Computed values

With transition-state theory on RPBE with r2SCAN+rVV10's prefactor, we obtain for Cu adatom on Cu(110), 3% biaxial tension (remark: not checked against measurements; the prefactor is assumed, and may be tenfold off) a rate per path of the adatom exchange mechanism with a surface-layer atom at 25 °C of 4.4e+06 s⁻¹, a rate per path of the adatom exchange mechanism with a surface-layer atom at 100 °C of 6.2e+07 s⁻¹, a rate per path of the adatom exchange mechanism with a surface-layer atom at 250 °C of 1.3e+09 s⁻¹ and a rate per path of the adatom exchange mechanism with a surface-layer atom at 400 °C of 6.6e+09 s⁻¹.